DFT results

DFT-r2SCAN run on Ag3Cd (Pm-3m), on the lattice of Ag3In finished: mean nearest-neighbour distance = 2.962 Å, mean Cd-site bond distance (CN = 12) = 2.962 Å
PET-OMAD-S (machine-learned potential) run on rhombohedral InGa5Sb6 (R3, #146), (0001) in-plane biaxial strain of -2% finished: average volume per atom = 28.6 Å3/atom
PET-OMat-S (machine-learned potential) run on MgHfZnGa (Pmmm) (remark: without LO-TO splitting) finished: highest-frequency Γ mode without LO–TO splitting = 283 cm^-1
DFT-r2SCAN run on tetragonal ordered Mg0.5Cd0.5Te (P-4m2, #115), at 1.5 gigapascals finished: volumetric strain = -3.472 %
DFT-r2SCAN run on trigonal SrYZn2Ga2 (P-3m1, #164) finished: density of states within about 0.2 eV of the Fermi energy = 0.364 states/eV per atom, orientationally averaged unscreened plasma frequency = 3.845 eV, ab-plane unscreened plasma frequency = 4.046 eV, bare c-axis plasma frequency ω_p,c = 3.406 eV, directionally averaged resistivity–mean free path product = 20.67 10⁻¹⁶ Ω m², ρ_0λ within the basal plane = 18.97 10⁻¹⁶ Ω m²
DFT-PBEsol run on Mg2ZrLi (P4/mmm) finished: ΔH_f = 0.01 eV atom⁻¹
DFT-HSE06 run on ZnGaPO (Pca21) finished: incompressibility = 99 GPa
PET-OMat-S (machine-learned potential) run on tetragonal ordered Sr2Sb0.5As0.5 (P4/mmm, #123) finished: polycrystalline shear modulus in the Voigt-Reuss-Hill approximation = 14.72 GPa, VRH-averaged elastic modulus E = 37.96 GPa, elastic tensor component C11 = 47.97 GPa, elastic tensor component C12 = 28.80 GPa, elastic tensor component C13 = 13.17 GPa, elastic tensor component C33 = 64.22 GPa
optB88-vdW run on Pb7Se5Te2 (R-3m) (remark: doubtful: it includes the strain energy of another functional's geometry) finished: ΔH_f = -0.55 eV atom⁻¹
PET-OMAD-S (machine-learned potential) run on cubic PtAuAl2 (Fm-3m, #225) finished: polycrystalline shear modulus in the Voigt-Reuss-Hill approximation = 29.67 GPa, VRH-averaged elastic modulus E = 83.77 GPa, elastic tensor component C11 = 172.8 GPa, elastic tensor component C12 = 150.7 GPa, elastic tensor component C44 = 56.03 GPa, ν_H = 0.412
DFT-PBEsol run on orthorhombic ordered Ba0.75Sr0.25O2 (Imm2, #44) (remark: doubtful) finished: length of lattice vector c = 7.927 Å
DFT-r2SCAN run on tetragonal Al2Sc2Zr (I4/mmm, #139) finished: density of states within about 0.2 eV of the Fermi energy = 0.913 states/eV per atom, orientationally averaged unscreened plasma frequency = 4.807 eV, ab-plane unscreened plasma frequency = 5.480 eV, bare c-axis plasma frequency ω_p,c = 3.046 eV, directionally averaged resistivity–mean free path product = 10.16 10⁻¹⁶ Ω m², ρ_0λ within the basal plane = 8.059 10⁻¹⁶ Ω m²
DFT-r2SCAN run on monoclinic Ga4SiO8 (C2/m, #12), (001) in-plane biaxial strain of +4.5% finished: longest Si–neighbour distance in the first coordination sphere = 1.929 Å, strain along the (001) plane normal = -2.826 %
DFT-r2SCAN run on rhombohedral TiMoC (R-3m, #166), at the lattice parameters of TiNbC finished: ρ_0λ along c = 20.64 10⁻¹⁶ Ω m²
DFT-r2SCAN run on tetragonal Ni5BiTe2 (I4/mmm, #139) (remark: doubtful: it includes the strain energy of another functional's geometry) finished: ΔH_f = -0.02 eV atom⁻¹
MN12-SX run on RuPSe (P21/c), +1.5% biaxial strain in the (001) plane finished: theoretical band gap E_g = 1.00 eV